DFT results

| formula | symmetry | system | method | minimum plasma energy over polarizations [eV] | second-highest principal plasma energy divided by the highest | 633 nm reflectivity [%] | localized surface plasmon resonance quality factor −ε1/ε2 at 633 nm | CIE L* | colour coordinate a* |
|---|---|---|---|---|---|---|---|---|---|
| La₃CuNi₂O₉ | P3̄c1, no. 165 | wavelength: 633, thickness: 10 | r2SCAN | 2.79 | 0.99 | 37 | 0.00 | 66 | -1 |